Calculated properties

Crystal	Space group	Case	Theory	μ(Mo) [μB]
Ru	P63/mmc	solute Mo on the (0001) surface, unreconstructed, with the B step (close-packed, with a triangular microfacet), on the vicinal (01-19) surface with terraces 10.5 Å wide on average, between A and B steps in turn, one Mo per 8.1 Å of step, with Mo in place of a step-edge Ru atom	GGA-PBEsol	0.0